According to r2SCAN, CInZr₃ (#12) has an E_f of -0.6 eV atom⁻¹.

According to HSE06, Au₆CuSn₁₂ (#148) (remark: doubtful: it includes the strain energy of another functional's geometry) has an E_f of 0.0 eV atom⁻¹.

At the LDA level, Co₃NiPd (#63) (remark: doubtful: it includes the strain energy of another functional's geometry) shows an E_f of 0.1 eV atom⁻¹.

According to PET-MAD-S 1.6 (machine-learned potential), HfLiScSe₄ (#74) has an E_f of -1.7 eV atom⁻¹.

At the SevenNet-0 (machine-learned potential) level, Co₃MnNi₃ (#176) shows an E_f of 0.0 eV atom⁻¹.

At the WC level, Sc₃SiSnZn₄ (#174) shows an E_f of -0.6 eV atom⁻¹.

According to WC, Cu₄Ge₂MnNiS₈ (#38) (remark: doubtful: it includes the strain energy of another functional's geometry) has an E_f of -0.4 eV atom⁻¹.

According to PBEsol, BaPbS₄Sr (#11) has an E_f of -1.2 eV atom⁻¹.

At the r2SCAN+D3(BJ) level, SSe₃Sn₂ (#2) shows an E_f of -0.5 eV atom⁻¹.

According to PET-OMat-S (machine-learned potential), HfIn₆Rh₄Sc₅ (#38) has an E_f of -0.7 eV atom⁻¹.

At the TM level, Cl₂SiSr₃ (#71) (remark: doubtful: it includes the strain energy of another functional's geometry) shows an E_f of -1.5 eV atom⁻¹.

According to MACE-MPA-0+D3(BJ) (machine-learned potential), Al₂GaTe₃ (#12) has an E_f of -0.3 eV atom⁻¹.